Calculated properties

Formula & Space group & Method & Result \\
\hline
LuNaRb2Cl6 & Fm-3m & DFT (PBE) & total magnetic moment per atom 0.00 μB per atom \\
antiperovskite Sr3SbN & Pm-3m & r2SCAN meta-GGA & enthalpy of formation -1.13 eV atom⁻¹ \\